According to r2SCAN+U, BaCrF$_{5}$ (space group P2$_{1}$2$_{1}$2$_{1}$) (temp. 600 K) has a frequency below which heat is carried (50%) of 46 cm-1 and a frequency below which heat is carried (90%) of 258 cm-1.

At the r²SCAN level, Cs$_{2}$N$_{6}$O$_{18}$Th (space group P2$_{1}$/c) shows an isochoric specific heat at 298 K of 0.490 J/(g K).

According to HSE06 with spin–orbit coupling, conduction-band electrons in Nb$_{3}$O$_{24}$Y$_{11}$ (space group P1) (remark: The electrons are so heavy that they may hop rather than move in bands, which the calculation assumes) has a Seebeck coefficient at 900 K (doping 1e+18 per cm³) of -758 μV/K, a Seebeck coefficient at 900 K (doping 1e+19 per cm³) of -559 μV/K, a Seebeck coefficient at 900 K (doping 1e+20 per cm³) of -360 μV/K and a Seebeck coefficient at 900 K (doping 1e+21 per cm³) of -158 μV/K.

According to r2SCAN and r2SCAN+rVV10, antimony telluroiodide (SbTeI) (space group C2/m) has a static dielectric constant of 43.1.